DFT-r2SCAN gives amorphous Ni$_{0.51}$Ta$_{0.49}$ (remark: a learned potential made the glass) a density (d) of 13.788 g cm⁻³, a ⟨CN⟩ of 12.353, an average bond distance of 2.733 Å and a formation energy of -0.105 eV/atom.
r²SCAN with HSE06's shift predicts that amorphous Ta$_{0.52}$Al$_{0.25}$La$_{0.23}$O$_{2.02}$ (remark: a learned potential made the glass) has a calculated Tauc band gap of 4.974 eV and a n at 633 nm of 1.992.